## RuAl (space group No. 221), randomly distributed substitutional Nb on Al sites, 2.8 defects per 100 lattice sites, i.e. 6% of the Al sublattice
GGA-PBEsol results
typical Nb–Nb nearest-neighbor distance: 4.71 Å
typical distance d(Nb–Al) to the closest Al atom: 2.97 Å
typical distance d(Nb–Ru) to the closest Ru atom: 2.61 Å
typical Al–Al nearest-neighbor distance: 2.96 Å
typical distance d(Al–Ru) to the closest Ru atom: 2.57 Å
typical Ru–Ru nearest-neighbor distance: 2.95 Å